Calculated properties

Crystal	Symmetry	Theory	Formation energy [eV atom⁻¹]
Co4InAl	P-6m2, #187	LDA	0.1